{"compound": "monoclinic AuSnSbTe3", "space_group": "#11", "method": "PET-OMat-S (machine-learned potential)", "formation energy [eV/atom]": -0.1}
{"compound": "CaTiF6", "system": "(001) film, about 8 Å thick", "method": "TASK", "ionization energy [eV]": 10.2}
{"compound": "monoclinic In2GeTe6", "space_group": "#15", "method": "PBEsol", "hole mass (harmonic mean over directions) [m_e]": 0.781, "shear modulus (Hill average) [GPa]": 7.75, "Young's modulus (Hill average) [GPa]": 19.77, "Poisson's ratio (Hill average)": 0.275, "longitudinal speed of sound in a polycrystal [km/s]": 2.191}
{"compound": "orthorhombic MnCoGe", "space_group": "#62", "system": "(010) surface plane, 5.6 Å thick layer", "method": "PET-OMat-S (machine-learned potential)", "surface energy [J/m2]": 1.9}
{"compound": "HfIr6Ga5", "space_group": "Immm", "system": "neutral Ir-on-Ga antisite (next to 6 Ga and 8 Ir), 24-atom cell", "method": "PBEsol", "density of states within about 0.4 eV of the Fermi level [states/eV per atom]": 0.353}
{"compound": "monoclinic BaCuBiTe3", "space_group": "#11", "system": "(010) surface plane, 13.2 Å thick layer", "method": "HSE06", "computed band gap [eV]": 1.5}
{"compound": "rhombohedral Pt3Se4Te2", "space_group": "#146", "system": "Br_{Te} defect (site 2 of 2), 1 out of 8", "method": "r2SCAN", "density of states within about 0.4 eV of the Fermi level [states/eV per atom]": 0.319}
{"compound": "monoclinic Pt5Ag6", "space_group": "#12", "system": "(001) surface plane, 13.3 Å thick layer", "method": "HSE06", "remark": "doubtful: it includes the strain energy of another functional's geometry", "surface energy [J/m2]": 1.2}